Calculated properties

LuAu3Al7 [R-3c, No. 167] by GGA-PBE → electronic density of states near the Fermi level (within about 0.4 eV) 0.198 states/eV per atom
ScBN2 [P-6m2, No. 187] by DFT-LDA (remark: doubtful: it relaxed to a cell whose proportions differ from the given one's by over 8%) → ΔH_f -0.2 eV/atom
HfNbSiGe [Pmm2], on the lattice of HfVSiGe by GGA-PBE → mean nearest-neighbour distance 2.613 angstrom, average nearest-neighbor distance at the 12-coordinate Nb site 2.840 angstrom
Sr2HfGeO6 [Fm-3m, No. 225] by MACE-MPA-0 (machine-learned potential) → longitudinal wave speed c_L in a polycrystal 6.589 km s⁻¹, polycrystalline transverse sound velocity 3.813 km s⁻¹, θ_D from the mean sound velocity 541.3 K
ordered In0.8Al0.2Sb [Imm2, No. 44] by GGA-PBEsol → lattice parameter along the a axis 4.572 angstrom, unit cell dimension b 22.80 angstrom, unit-cell edge length c 6.431 angstrom, calculated density 5.426 g/cm³, mean nearest-neighbour distance 2.761 angstrom, smallest first-neighbour distance of indium 2.812 angstrom
Ba2FeNbO6 (barium ferroniobate) [P4/mmm, No. 123] by GGA-PBEsol (remark: not the ground state) → atomic volume 13 Å³ per atom
LaYO3 [P3m1], +3% biaxial strain in the (0001) plane by vdW-DF-cx (remark: without LO-TO splitting) → maximum zone-center phonon frequency (no LO-TO splitting) 495 1/cm
Sn2BiNbO6 [Pmm2] by MACE-MPA-0 (machine-learned potential) → ΔH_f -1.8 eV/atom
Lu2NAs [P3m1, No. 156] by SevenNet-l3i5 (machine-learned potential) (remark: doubtful: it relaxed to a cell whose proportions differ from the given one's by over 8%) → atomic volume 22 Å³ per atom
Ca3CTe [Pm-3m], -2.25% uniaxial strain along [001] by RPBE → lowest optical-branch frequency at the BZ center (negative for an imaginary mode) 62.73 1/cm
thortveitite-type Cd2As2O7 [C2/m] by GW (G0W0 from PBEsol) → calculated band gap 3.5 eV
CoNi3 [R-3m, No. 166], -1.5% [0001] uniaxial strain by GGA-PBEsol → mean lateral strain ε_lat 0.332 %
MgRu6As2P2 [Amm2, No. 38], biaxial ε_∥ = +2%, (001) plane by GGA-PBE → electronic density of states near the Fermi level (within about 0.4 eV) 0.646 states/eV per atom, strain energy 10.65 meV/atom, average in-plane normal stress (+ tensile, − compressive) 5.896 GPa
Cu4GeP10 [R3m, No. 160] by MACE-MPA-0 (machine-learned potential) (remark: without LO-TO splitting) → maximum zone-center phonon frequency (no LO-TO splitting) 395 1/cm
NbAl2 [Fm-3m, No. 225] by SevenNet-l3i5 (machine-learned potential) → ΔH_f 0.5 eV/atom
InI3 (indium triiodide), 2D form by BLYP → ionization potential (IP) 6.0 eV
YInGa2O6 [R3] by GGA-PBE → calculated minimum direct energy gap 2.744 eV
ordered Hf0.8Zr0.2C [I4/mmm, No. 139] by PET-OMat-S (machine-learned potential) (remark: without LO-TO splitting) → maximum zone-center phonon frequency (no LO-TO splitting) 600 1/cm
YNiC2 [Amm2, No. 38] by GGA-PBE → ΔH_f -0.4 eV/atom
MgMnF4 [Cmmm, No. 65], +2% [010] uniaxial strain by HSE → maximum spin magnetic moment on a single atom 4.650 μB
ordered Sn0.125Ge0.75Si0.125 [Cm, No. 8], biaxial ε_∥ = +1.5%, (001) plane by PET-OMAD-S (machine-learned potential) → atomic volume 24 Å³ per atom
Sc3InAl2N6 [Cm, No. 8], biaxial ε_∥ = +0.75%, (001) plane by SevenNet-l3i5 (machine-learned potential) → strain energy 1.558 meV/atom, average in-plane normal stress (+ tensile, − compressive) 3.059 GPa
SiIn [I-4m2, No. 119] by GGA-PBEsol → lattice parameter along the a axis 5.319 angstrom, unit-cell edge length c 2.917 angstrom, calculated density 5.752 g/cm³, mean nearest-neighbour distance 2.758 angstrom, smallest first-neighbour distance of silicon 2.758 angstrom, longest Si–neighbour distance in the first coordination sphere 2.917 angstrom
LiNi2O2F [P4/nmm, No. 129] by PBE+U → maximum spin magnetic moment on a single atom 1.750 μB